First-principles data

With DFT (r2SCAN), we obtain for the neutral v_Ag defect in intermetallic Sc₂Zr₂Ag (I4/mmm) (25-site supercell, all Δμ = 0 relative to the elemental phases) an energy of formation of 1.31 eV. Calculations on the neutral Se_Te defect (site 4 of 6) in a sheet of Bi₅SbSe₃Te₆ (30-site supercell, all Δμ = 0 relative to the elemental phases) with DFT (r2SCAN) yield an energy of formation of -0.16 eV. With hybrid DFT (HSE06), we obtain for the neutral Oᵢ defect in titanium indium sulfide Ti₂InS (R3m) (28-site supercell, all Δμ = 0 relative to the elemental phases) (remark: doubtful: it includes the strain energy of another functional's geometry) an energy of formation of -2.84 eV. Calculations on the neutral W_Mo defect (site 4 of 4) in intermetallic TaW₅Mo₃ (P1̄) (36-site supercell, all Δμ = 0 relative to the elemental phases) with hybrid DFT (HSE06) (remark: doubtful: it includes the strain energy of another functional's geometry) yield an energy of formation of 0.05 eV. Calculations on the neutral Heᵢ defect in Ge₆TeSe₅ (Cm) (36-site supercell, all Δμ = 0 relative to the elemental phases) with BLYP (remark: doubtful: it includes the strain energy of another functional's geometry) yield an energy of formation of 1.50 eV. With DFT (r2SCAN), we obtain for a neutral Cu vacancy in CuIrGeS4 (Imma) (28-atom cell, from the pure elements) an energy of formation of 1.21 eV. With r²SCAN+D3(BJ)-ATM, we obtain for a neutral Ca-on-Ba antisite (site 1 of 2) in Ba3CaRu2O9 (P63/mmc) (30-atom cell, from the pure elements) (remark: not the ground state) an energy of formation of 0.85 eV. With MACE-MPA-0 (machine-learned potential), we obtain for the neutral v_Zn defect (site 2 of 2) in magnesium zinc sulfide Mg₂Zn₃S₅ (Imm2) (30-site supercell, all Δμ = 0 relative to the elemental phases) an energy of formation of 3.99 eV.